{"formula": "TiGeSi", "sg": "C2/c", "xc": "PBE", "remark": "doubtful: it includes the strain energy of another functional's geometry", "formation energy [eV per atom]": -0.46}
{"formula": "NaSbTeSe", "sg": "#10", "xc": "MACE-MPA-0+D3(BJ) (machine-learned potential)", "formation energy [eV per atom]": -0.56}
{"formula": "In₂SeS", "sg": "#186", "xc": "PET-MAD-S 1.6+D3(BJ) (machine-learned potential)", "formation energy [eV per atom]": -0.71}
{"formula": "In₄TeSeS₂", "sg": "#8", "xc": "r2SCAN+D3(BJ)", "formation energy [eV per atom]": -0.63}